Calculated properties

YSc$_{2}$In$_{9}$ (P4/mmm)
functional: r²SCAN
L* (CIELAB colour): 87
CIE a*: -1
b* (CIELAB color): 6
CIELAB chroma C*: 6

ScCo$_{3}$Ge$_{2}$ (P6/mmm)
functional: r²SCAN
per-atom electron population of the occupied Ge(4p) states: 3.1
barycentre of the filled part of the Ge 4p band referenced to the Fermi energy: -4.34 eV

La$_{2}$AlSi$_{2}$ (Pbam)
functional: r²SCAN
volume: 24.2 A^3/atom

TaPd$_{9}$Al$_{2}$ (P4/mmm)
functional: r²SCAN
E$_{f}$: -0.61 eV atom⁻¹